At the rev-vdW-DF2//r2SCAN+rVV10 level, CF adsorbed on OH-terminated amorphous SiO2 (4.1 OH nm⁻²) (coverage 0.69 per nm², reacted: split into CO (with O from the surface, on Si) and F (on Si), 1 C-F bond opened) (remark: the same calculation in r2SCAN+rVV10 missed its lab check; one small patch, and a learned potential made the glass; the surface is metastable, as it has a lower form; other products may be lower) shows a ΔE_ads, reactive, from the gas phase (exothermic < 0) of -2.44 eV.

At the r2SCAN-D4//ωB97X-D3(BJ) level, AlOCl → AlCl + O (gas phase) (remark: not checked against measurements) shows a BDE(0 K) of 4.55 eV.

At the r2SCAN + Landauer transport level, O at the asymmetric 33.6° grain boundary (-2 -13 5)/(-3 -3 2) (Σ33) in bcc Mo (lowest-energy configuration from the search, coverage 5.73 nm⁻²) (remark: this method missed its lab check on pure metals' clean boundaries; a lower structure may exist) shows an increase in resistance-area product over the clean boundary of 0.302 fΩ m², a resistance–area product (RA) of 1.14 fΩ m², a R̄ (incident from (-2 -13 5) grain) of 58.4 %, a R̄ (incident from (-3 -3 2) grain) of 57.8 % and an area-normalized Landauer conductance of 0.5092 ×10¹⁵ S/m².

At the r2SCAN-D4//PBE0-D3(BJ) level, the gas-phase reaction Nb(OMe)5 → NbH(OMe)4 + HCHO (remark: not checked against measurements) shows a reaction enthalpy ΔH_r at T = 298 K of 217.8 kJ mol⁻¹.

At the r2SCAN level, bulk InP (F-43m) in which 1.56% of the indium sites are occupied by silicon (impurity density 3.1×10²⁰ cm⁻³) (regular array of uncharged dopant atoms, r2SCAN+rVV10-optimized cell of the undoped host, spin-orbit effects omitted) (remark: not checked against measurements; the sampled k-points may miss some valleys) shows an E_F − E_C (undoped host with the same number of electrons in jellium) of 0.819 eV.

According to transition-state theory on r2SCAN+rVV10, the reaction Si-N + H2 → Si-H + H-N of one molecule with one Si-N bond in SiBCN (amorphous, 8 at% H, model formula Si28B24N54C8H10) (for a single 1.86 Å bond selected for its low transition-state energy, attacked Si coordinated by 3 N and 1 C, leaving N by 3 Si at 107° and 119° to that bond) (remark: not checked against measurements; the glass is a bond-switching model; this glass's gap and easiest reactions may be those of defects; no tunnelling or back reaction) has a base-10 logarithm of the unimolecular rate constant in s⁻¹ for reaction of the pre-reactive complex at 400 °C of 4.8, a log₁₀ of the pseudo-first-order rate constant per bond in s⁻¹, in equilibrium with gas at 1 bar and 400 °C of -0.9, a base-10 logarithm of the unimolecular rate constant in s⁻¹ for reaction of the pre-reactive complex at 900 °C of 7.6 and a log₁₀ of the pseudo-first-order rate constant per bond in s⁻¹, in equilibrium with gas at 1 bar and 900 °C of 2.3.

According to HSE06, interstitial N in alpha-Al2O3 in R-3c (in its lowest form at each charge) (remark: the supercell may bias an open shell's anisotropy; not checked against measurements) has a hydrostatic strain-induced shift in formation energy for charge state q = 0 at ΔV/V = -1.5% of 260 meV, a hydrostatic strain-induced shift in formation energy for charge state q = 0 at ΔV/V = +1.5% of -256 meV, a formation enthalpy change of the defect in charge state 0 with -2% equibiaxial strain in the (001) plane of 624 meV, a formation enthalpy change of the defect in charge state 0 with +2% equibiaxial strain in the (001) plane of -603 meV, a formation enthalpy change of the defect in charge state 0 with uniaxial loading along [100] to -1% strain, preferred orientation of 65 meV and a formation enthalpy change of the defect in charge state 0 with uniaxial loading along [100] to +1% strain, preferred orientation of -186 meV.

According to r2SCAN+rVV10, the reaction SiCl3CH3(g) → SiCl2CH3* + Cl* (dissociative adsorption) at two neighbouring top atoms (bare Si and bare Si) on 4H-SiC(0001) that is otherwise covered with H (in-plane supercell area 0.98 nm²) has a new Si-Si bond length in the product of 2.54 Å and a Cl-Si internuclear distance across the new bond in the optimized product structure of 2.07 Å.

According to RPBE + defect scattering theory, antisite rhenium on the aluminum sublattice in Al6Re in Cmcm (Al on Wyckoff site 8f) (remark: not checked against measurements; only the initial slope, as a whole at.% may add far less) has an orientationally averaged specific residual resistivity (dilute limit) of 102 μΩ cm per at.%.

According to HSE06 on r2SCAN geometries, a Ga atom (bonded to 4 O; 2.76 Å from the defect) at an O vacancy holding two H (charge 0; as two H on metals; the missing O was bonded to 1 In, 1 Ga and 1 Zn; nearest metals Zn at 2.1 Å, In at 2.1 Å, Zn at 2.7 Å, Ga at 3.0 Å and Ga at 3.1 Å) in amorphous InGaZnO4 (cooled at 3 K/ps) (remark: such values missed their lab check; a learned potential made the glass) has a ⁷¹Ga QCC (C_Q) of 29.2 MHz.

According to r2SCAN + spin-orbit coupling, Hf2Si in I4/mcm (remark: not checked against measurements) has an electron-phonon coupling parameter of 0.247, a transport e-ph coupling strength in the a direction, λ_tr,a of 0.231, a c-axis transport electron–phonon coupling constant of 0.276 and a logarithmically averaged phonon energy ħω_log of 16.3 meV.

According to r2SCAN-D4//ωB97X-D3(BJ), the gas-phase ion-pair formation e⁻ + TiF2(NH3) → TiF2⁻ + NH3⁺ + e⁻ (remark: not checked against measurements) has a minimum energy thermochemically required for the reaction at 0 K of 10.28 eV.

According to optB88-vdW//rev-vdW-DF2, the elementary step CHC* + O* → C2* + OH* on W(110) (remark: the same calculation in rev-vdW-DF2 missed its lab check) has a transition-state energy relative to the separately adsorbed reactants of 1.90 eV.

At the PBE0-D3(BJ)//ωB97X-D3(BJ) level, the gas-phase dissociative electron attachment e⁻ + Sn(GeH3)Cl3 → SnCl3⁻ + GeH3 (remark: not checked against measurements) shows a minimum energy thermochemically required for the reaction at 0 K of -1.38 eV.

According to PBEsol, (Ga, Ta) co-doped monoclinic ZrO2 (P21/c) with 3.12% Ga and 3.12% Ta on the cation sites (fully relaxed, single Zr30GaTaO64 SQS) has a direction-averaged clamped-strain static permittivity of 20.9, an ε_min^S (static, smallest principal value) of 17.2, an intermediate principal clamped static permittivity ε^S of 21.8 and a largest principal static ε_r at constant strain of 23.8.

According to PBE0-D3(BJ)//ωB97X-D3(BJ), the gas-phase silylation Ru(C2H5)Cp(CO)2 + SiH4 → Ru(C2H5)(SiH3)(CO)2 + CpH (remark: not checked against measurements) has a singlet TS enthalpy relative to isolated reactants (T = 298 K) of 163.5 kJ mol⁻¹.

At the transition-state theory on r2SCAN+rVV10 level, the reaction Si-H* + SiMe3(NMe2) → Si-NMe2* + SiHMe3 (SiMe3(NMe2) = (dimethylamino)trimethylsilane) on Si(110), with one H on each top Si atom (1.25 nm² cell, gas at 10 Pa) (remark: this method missed its lab check on sticking probabilities; with estimated vibrations) shows a log10 of the net turnover frequency in s⁻¹ at 150 °C, neglecting competing reactions of -26.8, a log10 of the net turnover frequency in s⁻¹ at 250 °C, neglecting competing reactions of -22.2, a log10 of the net turnover frequency in s⁻¹ at 350 °C, neglecting competing reactions of -19.0 and a log10 of the net turnover frequency in s⁻¹ at 450 °C, neglecting competing reactions of -16.7.

According to r2SCAN, an In atom (bonded to 5 O; 3.36 Å from the defect) at interstitial H (charge +1; as a hydroxyl; nearest metals Zn at 2.3 Å, Zn at 2.6 Å, Zn at 2.7 Å, In at 2.8 Å and In at 2.8 Å) in amorphous phase of In-Ga-Zn-O with 4:2:3 cation stoichiometry (remark: not checked against measurements; a learned potential made the glass; without the cell's charged background, about 0.2 eV higher per unit of positive charge; with the core hole its sign may differ) has an initial-state In 1s binding energy relative to the average for indium in the defect-free film of 0.38 eV and an In 1s binding energy shift without final-state effects, relative to the same atom in the absence of the defect of 0.10 eV.

At the ωB97M-V//ωB97X-D3(BJ) level, gaseous TMDSO (name: 1,1,3,3-tetramethyldisiloxane) shows a C 2p contribution to the hole orbital after ionisation without geometry relaxation of 37 %, an O 2p contribution to the hole orbital after ionisation without geometry relaxation of 34 %, a H 1s contribution to the hole orbital after ionisation without geometry relaxation of 17 %, a Si 3p contribution to the hole orbital after ionisation without geometry relaxation of 5 % and a r.m.s. radius of the orbital that loses an electron on vertical ionisation of 2.3 Å.

At the r2SCAN+rVV10 level, the tetragonal (P42/nmc) phase of ZrO2 with cation-site Y on 3.12% of cation sites and anion-site F on 1.56% of anion sites (fully relaxed, single Zr31YO63F SQS) shows an effective coordination number of F of 3.4 and a mean bond length around F of 2.274 Å.

According to binary-encounter-Bethe (BEB) theory on Hartree-Fock orbitals with an ωB97M-V threshold, gaseous MoCp(OH)2 (name: (cyclopentadienyl)dihydroxomolybdenum) (remark: not checked against measurements; Hartree-Fock's electronic state may differ from DFT's; a ground state's spin is unsure) has a 8 eV total electron ionisation (EI) cross-section of 0.215 Å², a 10 eV total electron ionisation (EI) cross-section of 0.621 Å², a 12 eV total electron ionisation (EI) cross-section of 1.58 Å², a 15 eV total electron ionisation (EI) cross-section of 3.24 Å², a 20 eV total electron ionisation (EI) cross-section of 6.93 Å² and a 30 eV total electron ionisation (EI) cross-section of 12.6 Å².

At the transition-state theory on r2SCAN on r2SCAN+rVV10 geometries level, one He atom in phosphosilicate glass with one P to eight Si (modelled as Si32P4O74) (remark: not checked against measurements; the glass is a bond-switching model; uncertain by an order of magnitude or more; a real film may be far more permeable) shows a 5-cell median of log₁₀ permeability at 25 °C in the dilute limit, with permeability in mol·m/(m²·s·Pa) of -17.7, a 5-cell median of log₁₀ permeability at 200 °C in the dilute limit, with permeability in mol·m/(m²·s·Pa) of -16.0, a 5-cell median of log₁₀ permeability at 400 °C in the dilute limit, with permeability in mol·m/(m²·s·Pa) of -15.2 and a 5-cell median of log₁₀ permeability at 900 °C in the dilute limit, with permeability in mol·m/(m²·s·Pa) of -14.2.

According to ωB97X-D3(BJ), gaseous In(OiPr)3 (name: triisopropoxoindium) has a zero point energy (ZPE) of 8.048 eV.

At the rev-vdW-DF2 on r2SCAN+rVV10 geometries level, the reaction Ti-O + H2O → Ti-OH + H-O of one molecule with one Ti-O bond in vitreous TiO2 (for one representative 1.92 Å Ti–O bond, attacked Ti coordinated by 6 O, leaving O by 3 Ti, at 97° and 155° to the breaking bond) (remark: barely checked against measurements; a learned potential made the glass; other bonds change too; probably about 0.2 eV too low, to judge by coupled cluster on molecules; the search is unsure in glasses with a metal; the attacked bond doesn't fully break; a higher saddle may lie on the way) shows an E(TS) − E(free molecule) − E(empty glass) of 1.12 eV and a transition-state energy above the molecule's lowest state beside the bond of 0.64 eV.